Simulation summary

N2O* → N2* + O* on Mo(110) already carrying 1.7 × 10¹⁴ C6H6/cm², simulation cell of 1.75 nm² in the surface plane; optB88-vdW//rev-vdW-DF2 (remark: the same calculation in rev-vdW-DF2 missed its lab check on clean surfaces' barriers); reverse Ea relative to isolated adsorbed products 3.20 eV; TS energy vs. gas-phase reactant -3.03 eV
the reaction SiH3CH3* → SiH2CH3* + H* on Ni/Si-terminated NiSi(111) precovered with 1.9 (Cp) per nm², 1.54 nm² cell; RPBE//rev-vdW-DF2; reverse Ea relative to isolated adsorbed products 1.48 eV
the reaction Si3H8* → SiH3SiH2* + SiH3* on Si-terminated PtSi(011) (axes b < a < c) precovered with 4.4 PF3 per nm², 1.58 nm² cell; rev-vdW-DF2 (remark: this method missed its lab check on clean surfaces' barriers; the surface itself rearranges; the layer rearranges into a higher form than its reference, and a lower one may exist; an adsorbed state may be short-lived; the layer rearranges into a lower form than its reference; the layer has a lower arrangement that the search missed; the search may have missed a lower arrangement of the layer; only an estimate, as no saddle converged); reverse Ea relative to isolated adsorbed products 0.76 eV
Langmuir–Hinshelwood step NH3* + F* → NH2* + HF* on the (0001) surface of Ru precovered with 11.8 F per nm², simulation cell of 1.02 nm² in the surface plane; RPBE//rev-vdW-DF2 (remark: an adsorbed state may be short-lived); reverse Ea relative to isolated adsorbed products 0.79 eV
reaction SiH2I2* → SiHI2* + H* on Si-terminated CoSi2(111) precovered with 2.7 Me-amd per nm², 1.49 nm² cell, Me-amd: N,N'-dimethylacetamidinate; r²SCAN+rVV10//rev-vdW-DF2 (remark: the same calculation in rev-vdW-DF2 missed its lab check on clean surfaces' barriers; the layer rearranges into a lower form than its reference; the layer rearranges into a higher form than its reference, and a lower one may exist; the layer has a lower arrangement that the search missed; the barrier may be too low, as DFT didn't follow the whole path); reverse Ea relative to isolated adsorbed products 1.25 eV
Si2H6* → 2 SiH3* at the Si-terminated tetragonal WSi2(112) surface covered beforehand by 18.5 W per square nanometre, simulation cell of 1.24 nm² in the surface plane; rev-vdW-DF2 (remark: this method missed its lab check on clean surfaces' barriers; an adsorbed state may be short-lived; the layer is metastable; only an estimate, as no saddle converged; a reactant or product has no intact minimum); reverse Ea relative to isolated adsorbed products 1.71 eV
SiH2Cl2* → SiHCl2* + H* over RuSi(110) in the CsCl structure type, Ru/Si-terminated, carrying 2.1 TMM/nm², 0.97 nm² cell, tmm: trimethylenemethane; RPBE//rev-vdW-DF2 (remark: the surface itself rearranges; the layer rearranges into a higher form than its reference, and a lower one may exist); reverse Ea relative to isolated adsorbed products 0.88 eV; TS energy vs. gas-phase reactant 0.23 eV; transition-state destabilisation relative to the clean surface, both energies referenced to the gas (positive = less stable) 0.69 eV
Si2H6* dissociation into SiH3SiH2* and H* on Si-terminated TaSi2(10-12) with 7.9 preadsorbed Br atoms per nm², simulation cell of 1.53 nm² in the surface plane; optB88-vdW//rev-vdW-DF2 (remark: the same calculation in rev-vdW-DF2 missed its lab check on clean surfaces' barriers; the surface itself rearranges; an adsorbed state may be short-lived; the layer has a lower arrangement that the search missed; the saddle has no imaginary mode on a rigid slab; the layer rearranges into a higher form than its reference, and a lower one may exist; may include a further rebuilding of the surface; DFT didn't follow the whole path); reverse Ea relative to isolated adsorbed products 0.49 eV
reaction SiCl4* → SiCl3* + Cl* on Si-terminated IrSi(011) (axes b < a < c) precovered with 10.2 P per nm², simulation cell of 1.57 nm² in the surface plane; rev-vdW-DF2 (remark: this method missed its lab check on clean surfaces' barriers; the surface itself rearranges; the layer rearranges into a higher form than its reference, and a lower one may exist; an adsorbed state may be short-lived; DFT didn't follow the whole path); reverse Ea relative to isolated adsorbed products 0.51 eV